formula	space group	case	theory	remark	result
HfSn2S6	C2/m	2D form, 1 layer	MACE-MPA-0+D3(BJ) (machine-learned potential)	-	cleavage energy Ecl 0.41 J m-2
Sc5S7	C2/m	selenium replacing sulfur (site 4 of 4), 1 in 21	hybrid DFT (HSE06)	doubtful: it includes the strain energy of another functional's geometry	ΔE_sub 0.50 eV
(110)-oriented FePt4Zn surface	P4/mmm	5.8 Å film	DFT-PBEsol	-	magnetic moment per atom 0.64 Bohr magnetons per atom
(110)-oriented Pt2AuZn3 surface	P4/mmm	4.0 Å film	DFT (r2SCAN)	-	average distance from each atom to its closest neighbor 2.639 angstrom; film thickness (nucleus to nucleus) 2.497 angstrom; minimum nearest-neighbour distance 2.607 angstrom
Sr2ScBiO6	R-3	-	HSEsol	-	calculated electronic band gap 3.91 eV
Ir3Co5	I4/mmm	copper replacing cobalt (next to 8 Co and 4 Ir), 1 in 20	DFT-PBEsol	-	electronic DOS in a window of about ±0.4 eV centered on the Fermi energy 1.359 states/eV per atom; spin polarization P close to the Fermi level -12.36 %; maximum local spin moment 1.715 μ_B
(0001)-oriented SrCaSn6 surface	R-3m	10.9 Å film	DFT (r2SCAN)	-	electron work function 3.24 eV
Zr3Se4Te2	C2/m	2D form, 1 layer	DFT (LDA)	-	electronic DOS in a window of about ±0.2 eV centered on the Fermi energy 0.177 states/eV per atom
MgCd2ZnTe4	Cm	-	HSEsol	-	harmonic mean of the directional hole effective masses 0.289 m_0
(10-10)-oriented La2Cu3Al surface	P6_3/mmc	4.8 Å film	PET-OMat-S (machine-learned potential)	-	surface energy σ 0.76 J m-2
Ca2HgBr6	C2/m	neutral mercury-on-calcium antisite, 27-atom cell	r2SCAN+D4	-	calculated widest gap in the density of states around EF 2.281 eV; calculated energy gap between occupied and unoccupied states 2.281 eV
Hf2GeSb	R3m	neutral germanium vacancy, 28-atom cell	DFT-PBEsol	-	electronic DOS in a window of about ±0.4 eV centered on the Fermi energy 0.526 states/eV per atom